BaCoO2 [P3121], ion: O, by: vacancy, directions: 1
functional: r²SCAN+U (on a learned potential's structures, which DFT didn't relax again where its forces were small, with any size correction from that potential's own relaxations)
remark: here with no correction for the supercell's size
O vacancy migration barrier along the lowest-energy path: 0.61 eV

chalcopyrite magnesium germanium phosphide, (102)-oriented surface
functional: r²SCAN
surface formation energy: 0.8 J m⁻²

In4Hf3O12 [P-1, no. 2], (111)-oriented surface
functional: r²SCAN
surface formation energy: 0.9 J m⁻²

BaTaReO7 [R-3, no. 148]
functional: r²SCAN
shear modulus G: 25 GPa
elastic modulus (E): 68 GPa